First-principles data

crystal	space group	theory	result
GdYO2Br2	P4mm	HSE	calculated minimum vertical gap between the valence and conduction bands 5.59 eV
Sc4AuSiC2	P-6m2	r²SCAN	imaginary dielectric function ε2 (interband only) at 3 eV 9.8; imaginary dielectric function ε2 (interband only) at 5 eV 6.2
ZrCuGa2	Cmcm	r²SCAN	minimum Cu–Ga interatomic distance 2.52 Å; minimum Zr–Ga interatomic distance 2.82 Å
SnPbTeO6	P-31c	r²SCAN	minimum Te–O interatomic distance 1.94 Å; minimum Sn–O interatomic distance 2.07 Å; minimum Pb–O interatomic distance 2.57 Å
LaMnCuSi2	I-4m2	r²SCAN	absorption cross section per unit volume of a small sphere in water from 400 to 700 nm 14 μm²/μm³; absorption cross section per unit volume of a small sphere in water from 700 to 1350 nm 5.3 μm²/μm³
NbLaBa2O6	C2/m	r²SCAN	conduction-band effective mass along b 0.58 m_e; effective mass of electrons at an angle of 5° to the crystallographic c axis 0.65 m_e; electron effective mass m* along a direction tilted 5° from the reciprocal axis a* 5.7 m_e
BiInZn	F-43m	r2SCAN+rVV10	bulk modulus K 51 GPa
Zr3PdPt2Zn2Al	Amm2	r²SCAN	average volume per atom 17 Å³ per atom
Mn4B2S6O25	P-3	HSE	calculated minimum vertical gap between the valence and conduction bands 6.62 eV
Zn2AgSrGe	Imm2	r²SCAN	avg. Bader vol. (Sr) 19.2 Å^3; avg. Bader vol. (Ag) 22.5 Å^3; avg. Bader vol. (Zn) 18.7 Å^3; avg. Bader vol. (Ge) 24.3 Å^3
K3CdNp2O9	P-3m1	r²SCAN	average volume per atom 15 Å³ per atom
NbLuN2	P63/mmc	r2SCAN with spin–orbit coupling	r2SCAN band gap with spin-orbit coupling 0.24 eV